Q: What does optB88-vdW//r2SCAN+rVV10 give for the reaction O-H* + MoCl5 → O-MoCl4* + HCl at a full inhibitor layer of trimethoxy(propyl)silane (bound by Si(nPr)(OMe)3 + H* → SiC5H13O2* + CH4O; 2.5 per nm²) on amorphous HfO2 with 6.7 OH per nm² (1.19 nm² cell) (remark: not checked against measurements; one patch of a glass that a learned potential made; other bonds change too)?
A: The reaction energy (from the separated reactants to the separated products) is 1.31 eV.